Calculated properties

| Compound | Space group | Case | Functional | Result | measured |
|---|---|---|---|---|---|
| orthorhombic K2PbNi2(CN)4 | #42 | - | DFT-r2SCAN | volumetric mass density 3.67 g/cc; E_hull (compound itself excluded from the hull) 107 meV atom⁻¹; E_coh per atom 5.01 eV/atom | - |
| orthorhombic strontium lutetium copper selenide SrLuCuSe3 | #63 | - | DFT-r2SCAN | volumetric mass density 6.56 g/cc; E_hull (compound itself excluded from the hull) -31 meV atom⁻¹; E_coh per atom 4.69 eV/atom | - |
| tetragonal cobalt sulfide Co4S5 | #82 | - | DFT-r2SCAN | volumetric mass density 3.98 g/cc; E_hull (compound itself excluded from the hull) 180 meV atom⁻¹; E_coh per atom 4.10 eV/atom; DOS at EF 0.72 per eV per atom | - |
| tetragonal manganese cobalt arsenide MnCo2As | #82 | - | DFT-r2SCAN | volumetric mass density 7.99 g/cc; E_hull (compound itself excluded from the hull) 188 meV atom⁻¹; E_coh per atom 3.95 eV/atom; DOS at EF 0.30 per eV per atom | - |
| orthorhombic cesium chromium fluoride CsCr2F5 | #65 | - | r²SCAN+U | volumetric mass density 4.43 g/cc | - |
| triclinic LiClO4·H2O | #1 | - | r²SCAN+rVV10 | volumetric mass density 1.99 g/cc; E_hull (compound itself excluded from the hull) 62 meV atom⁻¹; E_coh per atom 3.24 eV/atom | - |
| monoclinic calcium yttrium iodide CaY2I6 | #12 | - | DFT-r2SCAN | volumetric mass density 4.52 g/cc; E_hull (compound itself excluded from the hull) 25 meV atom⁻¹; E_coh per atom 3.57 eV/atom | - |
| orthorhombic NdFe2SiC | #63 | nonmagnetic calculation | DFT-PBE | volumetric mass density 7.08 g/cc; DOS at EF 0.86 per eV per atom | - |
| orthorhombic intermetallic CsNa2Bi | #59 | - | r²SCAN+rVV10 | volumetric mass density 4.04 g/cc; E_hull (compound itself excluded from the hull) 3 meV atom⁻¹; E_coh per atom 1.91 eV/atom | - |
| hexagonal MnCoSi | - | - | DFT-r2SCAN | volumetric mass density 6.68 g/cc | - |
| β-FeP4 | - | - | DFT-PBE | volumetric mass density 4.08 g/cc; E_hull (compound itself excluded from the hull) -46 meV atom⁻¹; E_coh per atom 4.17 eV/atom | FeP4 (monoclinic, P21/c): density 4.13 g/cm³ (298 K, X-ray density) |
| trigonal intermetallic EuPt2Al2 | #164 | - | DFT-r2SCAN | volumetric mass density 9.28 g/cc; E_hull (compound itself excluded from the hull) 188 meV atom⁻¹; E_coh per atom 5.09 eV/atom; DOS at EF 0.56 per eV per atom | - |